DFT results

Formula	Theory	Remark	Result
non-crystalline Al₀.₃₈Nb₀.₃Mg₀.₁₈Hf₀.₁₄Ox	r²SCAN+rVV10	a learned potential made the glass	density 4.687 g/cm³; Young's modulus 115.215 GPa; mean coordination of the cations 5.184; mean bond length 1.942 Å; formation energy -3.123 eV/atom
amorphous Si76Te24 oxide	r²SCAN+rVV10	a learned potential made the glass	density 3.076 g/cm³; Young's modulus 54.636 GPa; mean coordination of the cations 3.960; mean bond length 1.699 Å; formation energy -2.503 eV/atom
non-crystalline Sn₀.₅₂Zn₀.₂₈Ge₀.₂Ox	r²SCAN+rVV10	a learned potential made the glass	density 5.96 g/cm³
amorphous Zr61Ti39 oxide	r²SCAN+rVV10	a learned potential made the glass	density 4.99 g/cm³
non-crystalline Al₀.₇₂Zr₀.₂₁Sr₀.₀₇Ox	r²SCAN+rVV10	a learned potential made the glass	density 3.834 g/cm³; Young's modulus 130.724 GPa; mean coordination of the cations 5.120; mean bond length 1.970 Å; formation energy -3.330 eV/atom
amorphous P10Te90	r²SCAN+rVV10	a learned potential made the glass	density 5.577 g/cm³; Young's modulus 20.179 GPa; mean coordination 2.343; mean bond length 2.780 Å; formation energy 0.142 eV/atom
non-crystalline germanium-selenium (33.3 at.% Ge and 66.7 at.% Se)	r²SCAN+rVV10	a learned potential made the glass	density 4.14 g/cm³
non-crystalline Al₀.₅₃Hf₀.₃₆Si₀.₁₁Ox	r²SCAN+rVV10	a learned potential made the glass	density 5.64 g/cm³
non-crystalline Se₀.₄₁Si₀.₃₈Te₀.₂₁	r²SCAN+rVV10	a learned potential made the glass	density 3.624 g/cm³; Young's modulus 17.110 GPa; mean coordination 2.760; mean bond length 2.373 Å; formation energy -0.224 eV/atom
a-B₀.₃₂Ti₀.₃Ta₀.₂₃W₀.₁₅	DFT-r2SCAN	a learned potential made the glass	density 10.6 g/cm³
amorphous Si75Mg19Ca6 oxide	r²SCAN+rVV10	a learned potential made the glass	density 2.449 g/cm³; Young's modulus 68.010 GPa; mean coordination of the cations 4.176; mean bond length 1.763 Å; formation energy -2.985 eV/atom
non-crystalline Se₀.₄₁As₀.₄Ge₀.₁₉	r²SCAN+rVV10	a learned potential made the glass	density 4.456 g/cm³; Young's modulus 20.004 GPa; mean coordination 2.777; mean bond length 2.436 Å; formation energy -0.053 eV/atom
non-crystalline Te₀.₄₄As₀.₃Ge₀.₂₆	r²SCAN+rVV10	a learned potential made the glass	density 5.20 g/cm³
non-crystalline Ti₀.₆₉Nb₀.₂Si₀.₀₆La₀.₀₅Ox	r²SCAN+rVV10	a learned potential made the glass	density 4.09 g/cm³
non-crystalline Te₀.₄Se₀.₃₄As₀.₂₆	r²SCAN+rVV10	a learned potential made the glass	density 5.03 g/cm³
non-crystalline Se₀.₄₅Sb₀.₁₉Ge₀.₁₈Te₀.₁₈	r²SCAN+rVV10	a learned potential made the glass	density 4.97 g/cm³
non-crystalline In₀.₆Zn₀.₃₃Al₀.₀₇Ox	r²SCAN+rVV10	a learned potential made the glass	density 6.241 g/cm³; Young's modulus 100.682 GPa; mean coordination of the cations 5.028; mean bond length 2.085 Å; formation energy -1.803 eV/atom
a-Fe₀.₅₉Zr₀.₁₇Si₀.₁₅Ta₀.₀₉	DFT-r2SCAN	a learned potential made the glass; some cells are partly ordered	density 8.04 g/cm³
amorphous Ti30Nb26Ta24Hf20 oxide	r²SCAN+rVV10	a learned potential made the glass	density 5.95 g/cm³
amorphous Al53La47 oxide	r²SCAN+rVV10	a learned potential made the glass	density 4.834 g/cm³; Young's modulus 93.862 GPa; mean coordination of the cations 5.425; mean bond length 2.210 Å; formation energy -3.491 eV/atom
amorphous Ge32As12Se28Te28	r²SCAN+rVV10	a learned potential made the glass	density 4.87 g/cm³
non-crystalline Si₀.₅₇Hf₀.₂₉Pb₀.₁₄Ox	r²SCAN+rVV10	a learned potential made the glass	density 5.061 g/cm³; Young's modulus 74.208 GPa; mean coordination of the cations 4.768; mean bond length 1.946 Å; formation energy -3.023 eV/atom
non-crystalline Se₀.₇₄Sb₀.₂₆	r²SCAN+rVV10	a learned potential made the glass	density 4.96 g/cm³
non-crystalline Hf₀.₄₈La₀.₃₈Al₀.₁₄Ox	r²SCAN+rVV10	a learned potential made the glass	density 7.336 g/cm³; Young's modulus 111.072 GPa; mean coordination of the cations 6.227; mean bond length 2.234 Å; formation energy -3.691 eV/atom
non-crystalline As₀.₂₉S₀.₂₈₄Ge₀.₂₆Se₀.₁₆₆	a learned potential	-	density 3.821 g/cm³; number density 36.616 atoms/nm³; mean coordination 2.807
non-crystalline Se₀.₈₂Sb₀.₁₂Sn₀.₀₆	r²SCAN+rVV10	a learned potential made the glass	density 4.691 g/cm³; Young's modulus 15.317 GPa; mean bond length 2.507 Å; formation energy -0.047 eV/atom
non-crystalline zinc indium oxide (In/(Zn+In) = 0.48)	r²SCAN+rVV10	a learned potential made the glass	density 6.423 g/cm³; Young's modulus 107.661 GPa; mean coordination of the cations 4.887; mean bond length 2.085 Å; formation energy -1.665 eV/atom
non-crystalline Al₀.₆Hf₀.₁₈Ti₀.₁₄La₀.₀₈Ox	r²SCAN+rVV10	a learned potential made the glass	density 4.932 g/cm³; Young's modulus 134.750 GPa; mean coordination of the cations 5.262; mean bond length 1.969 Å; formation energy -3.385 eV/atom
non-crystalline Ni₀.₅₅Zr₀.₂₆N₀.₁W₀.₀₉	DFT-r2SCAN	a learned potential made the glass	density 9.03 g/cm³
non-crystalline S₀.₈₁Te₀.₁₄Ge₀.₀₅	r²SCAN+rVV10	a learned potential made the glass	density 2.799 g/cm³; Young's modulus 10.740 GPa; mean coordination 2.124; mean bond length 2.217 Å; formation energy 0.061 eV/atom
non-crystalline Si₀.₅₄Mg₀.₂₉La₀.₁₁K₀.₀₆Ox	r²SCAN+rVV10	a learned potential made the glass	density 3.11 g/cm³
non-crystalline Sb₀.₄Se₀.₃₈Si₀.₂₂	r²SCAN+rVV10	a learned potential made the glass	density 4.551 g/cm³; Young's modulus 22.659 GPa; mean coordination 2.870; mean bond length 2.565 Å; formation energy -0.134 eV/atom